DFT results

[r2SCAN+U+rVV10] Cu2VO3(AsO4) (space group Cm, No. 8), (001) surface plane (remark: may be polar): surface formation energy = 0.85 J/m^2